Calculated properties

zincite (OZn), Ce incorporated on the Zn sublattice, charge +2, no free-carrier scattering, 1e20 defects/cm³ / PBEsol (partly with r2SCAN force constants) + T-matrix and Boltzmann transport (remark: the same calculation in r2SCAN missed its lab check on dopants that give free carriers; the longest shear waves are probably too slow) / mean phonon-defect scattering rate from the mass change alone (0.5 THz): 0.017 ns⁻¹ / mean phonon-defect scattering rate from the mass change alone (1 THz): 0.32 ns⁻¹
monoclinic HfO₂, Mg incorporated on the Hf sublattice, charge +1, 1 unpaired electron, no free-carrier scattering, 1e20 defects/cm³ / PBEsol (partly with r2SCAN force constants) + T-matrix and Boltzmann transport (remark: the same calculation in r2SCAN missed its lab check on dopants that give free carriers; leaves out scattering by the defect's spin or reorientation; the host's anharmonic force constants fit less well than usual; rough, as a distortion around the defect is nearly unstable) / mean phonon-defect scattering rate from the mass change alone (1.5 THz): 0.79 ns⁻¹ / mean phonon-defect scattering rate from the mass change alone (2 THz): 2.4 ns⁻¹ / mean phonon-defect scattering rate from the mass change alone (3 THz): 13 ns⁻¹ / mean phonon-defect scattering rate from the mass change alone (4 THz): 38 ns⁻¹ / mean phonon-defect scattering rate from the mass change alone (6 THz): 51 ns⁻¹ / mean phonon-defect scattering rate from the mass change alone (8 THz): 19 ns⁻¹